Computed values

According to HSE06 on r2SCAN geometries, an O atom (bonded to 1 In, 2 Ga and 1 Zn at 1.98 to 2.14 Å) in amorphous indium gallium zinc oxide with an atomic ratio of In:Ga:Zn = 1:3:2 (pristine, quenched model 6) (remark: such values missed their lab check; a learned potential made the glass) has a ¹⁷O quadrupolar coupling constant C_Q of -1.26 MHz.

At the r2SCAN with half a core hole level, an O atom (neighbours Ga at 1.85 Å (which has 4 O), In at 2.10 Å (5 O), In at 2.16 Å (5 O)) in amorphous InGaO_x (In/Ga = 1/2) (melt-quench model no. 5, without defects, 1 eV smearing, energy calibration from the experimental ZnO peak position) (remark: such values missed their lab check; a learned potential made the glass) shows an O K-edge onset energy (σ = 0.25 Mb) of 531.96 eV, a normalized first moment of the O K-edge XAS spectrum over 528–548 eV of 538.66 eV, an E<sub>peak</sub> (O K-edge XAS, peak 1 of 4) of 533.8 eV, a photon energy of O K-edge absorption peak 2 of 4 of 536.1 eV, an energy of the 3rd of 4 peaks in the O K-edge XAS spectrum of 539.0 eV and an O K-edge XAS peak position (4th of 4 peaks) of 545.8 eV.

According to B3LYP-D4/C-PCM, the aqueous-phase reaction of SiH<sub>3</sub>-OH with water that breaks the Si–O bond (pure water, 3 explicit water molecules added, via the associative pathway) (remark: this method missed its lab check) has an increase in Gibbs energy at 25 °C across the pair of points setting the barrier in ωB97M-V of 98.1 kJ/mol.

At the RPBE level, a Si dangling bond backed by O_2Ge in the interface region of SiO<sub>2</sub> on the Ge(001) substrate (1.1 Å into the amorphous SiO2 from interface 2, total charge 0, reaction: Si• + NH3 → Si-NH2 + H) (remark: one path at one site in one model; the bonds that change differ from those named; the released atom ends up bonded, not free; the products have a lower arrangement; not checked against measurements) shows a final-state energy relative to the isolated neutral dangling bond and gas-phase NH<sub>3</sub> of 0.65 eV.

At the LAK on r2SCAN geometries level, an O atom (neighbours In at 2.08 Å (which has 5 O), In at 2.16 Å (5 O), In at 2.23 Å (5 O), In at 2.24 Å (4 O); 2.61 Å from the defect) at an O vacancy (charge 0; the missing O was bonded to 4 In; nearest metals In at 1.7 Å, In at 2.0 Å, In at 2.3 Å, In at 2.7 Å and In at 3.4 Å) in a-In<sub>2</sub>O<sub>3</sub> (remark: such values missed their lab check; a learned potential made the glass) shows a ¹⁷O quadrupolar coupling constant C_Q of -1.65 MHz and an EFG asymmetry parameter η of 0.48.

According to DFT-r2SCAN, lanthanum diffusion along the Σ5 (210)[001] symmetric tilt grain boundary in fcc rhodium (remark: this method missed its lab check) has an E<sub>segr</sub> vs the solute in its ground-state site in bulk Rh (<0 = bound) of -3.39 eV.

At the DFT-HSE06 level, V on Si's site near the interface of SiO2 on the polar faces of 4H-SiC (1.3 Å into the 4H-SiC from interface 2, the C face, (000-1), of 4H-SiC against SiO2, at a site bonded to 4 C) (remark: one site in one model) shows a total spin magnetisation in charge state -2 of 1 μ_B, a minimum bond length at the V atom (V–C bond), charge state -2 of 1.903 angstrom, a partial charge of the vanadium atom from intrinsic atomic orbitals, charge state -2 of 1.21 e and a maximum on-site spin moment from Hirshfeld partitioning, on V, charge state -2 of 1.00 μ_B.

According to CCSD(T)//ωB97X-D3(BJ), the gas-phase dissociative ionization e⁻ + GaMe2(iBu) → GaMe(iBu)⁺ + CH3 + 2 e⁻ (remark: not checked against measurements) has a thermodynamic energy threshold E<sub>thr</sub> at 0 K of 8.95 eV.